DFT results

We ran transition-state theory on rev-vdW-DF2//r2SCAN+rVV10 on the reaction Et2S → C4H9S* + H* (by C-H scission; Et2S = diethyl sulfide) on clean (110) surface of molybdenum (surface cell area 1.12 nm², p = 10 Pa) (remark: this method missed its lab check on sticking probabilities; assumes that the H is carried off) and found that its log10 of the net rate per site in s⁻¹ at 150 °C, for this reaction in the absence of competing ones is 4.4, its log10 of the net rate per site in s⁻¹ at 250 °C, for this reaction in the absence of competing ones is 4.4, its log10 of the net rate per site in s⁻¹ at 350 °C, for this reaction in the absence of competing ones is 4.3 and its log10 of the net rate per site in s⁻¹ at 450 °C, for this reaction in the absence of competing ones is 4.3. We ran optB88-vdW//rev-vdW-DF2 on H adatom on Ir(111) precovered with 7.8 O atoms per nm² (surface cell area 1.03 nm²) (remark: the same calculation in rev-vdW-DF2 missed its lab check on clean surfaces) and found that its reaction energy of formation from gaseous H2 is -0.03 eV and its ΔΔE_ads vs. clean surface (positive = weaker binding) is 0.44 eV. When the reaction O-Hf(C5H5)(NMe2)2* + NH3 → O-Hf(NH2)(NMe2)2* + CpH (co-reactant's ligand exchange; following O-H* + HfCp(NMe2)3 → O-Hf(C5H5)(NMe2)2* + HNMe2; the grafted Hf is bonded to one O of the surface) on low-cristobalite SiO2(101) with 4.9 single silanol groups per square nanometre (1.63 nm² surface cell) is calculated with r2SCAN+rVV10 (remark: not checked against measurements), the adsorption energy before reaction, E(adsorbed) − E(separated) is -0.74 eV, the energy of the separated products relative to the separated reactants is 0.97 eV, the reaction energy from separated reactants to separated products, best site found is 0.78 eV, the product-complex energy relative to the separated reactants (products adsorbed, not yet desorbed) is 0.45 eV and the desorption energy of the gas-phase product is 0.53 eV. When the reaction H2* → 2 H* on Si-terminated tetragonal MoSi2(112) precovered with 3.2 CH per nm² (surface cell area 1.24 nm²) is calculated with rev-vdW-DF2 (remark: the surface itself rearranges), the transition-state H–H bond length for the bond being broken is 0.93 Å, the transition-state imaginary-mode wavenumber with immobile slab atoms, sign dropped is 679 cm^-1, the net adsorbate charge at the transition state from Bader analysis is -0.23 e and the ZPVE correction to the forward barrier height is -0.03 eV. We ran B2GP-PLYP-D3(BJ)//ωB97X-D3(BJ) on the gas-phase dissociation AlMe(NH3) → AlMe + NH3 (remark: not checked against measurements) and found that its ΔE_diss(0 K) is 0.40 eV. We ran hybrid DFT (HSE06) on H_i in a-InGaZnO4 (quench rate 270 K/ps) (averaged over 4 sites with the hydroxyl O coordinated by 1 In and 1 Ga, E_F at the CBM, referenced to ½H2) (remark: a learned potential made the glass; not checked against measurements) and found that its formation energy of the defect in the +1 charge state is -0.81 eV. When a nearest-neighbor N_{O}–N_{O} pair in beta-Ga2O3 in C2/m (ground-state configuration in each charge state) is calculated with hybrid DFT (HSE06) (remark: not checked against measurements), the relaxation volume for q = +2, E_F at the VBM is 6.0 Å^3, the relaxation volume at charge +2, Fermi level at the bottom of the conduction band is 20.8 Å^3, the dE_f/dε_∥ ((001) biaxial strain, tension positive, charge state +2, E_F = E_VBM) is -48 meV/% and the linear coefficient of E_f(ε) for uniaxial stress in the [100] direction, ε > 0 in tension, charge state +2, ε_F at the VBM is 72 meV/%. When gaseous ReOF5⁺ (doublet, cation of: pentafluorooxorhenium) is calculated with ωB97X-D3(BJ), the widest angle at rhenium between Re–F and Re–O bonds is 180 degrees.